Simulation summary

When BaCaH₄ (space group #31) is calculated with PET-OMat-S (machine-learned potential), the bulk modulus K is 32 GPa.

When Hf3ZrO8 (space group P1) is calculated with GGA-PBE, the bulk modulus K is 200 GPa.